We ran r2SCAN meta-GGA on C on Si's site with added H near the interface of SiO2 on the polar faces of 4H-SiC (3.8 Å into the 4H-SiC from interface 2, the C face, (000-1), of 4H-SiC against SiO2) (remark: one site in one model; not checked against measurements) and found that its energy gained by moving H from an interstitial site 7.0 Å into 4H-SiC to the bound site, EF at the conduction-band edge of 4H-SiC is 1.15 eV.